First-principles data

r2SCAN+rVV10 predicts that a substrate-free ZrO2 film 6 cation layers thick, cut parallel to the (-111) plane of the monoclinic P21/c crystal (bare, doped with 1 Nb for Zr and 1 N for O per 44 Å² cell, dopants in the second cation layer) (remark: this method missed its lab check) has a segregation energy from the film's middle (negative if favorable) of -0.145 eV per Nb.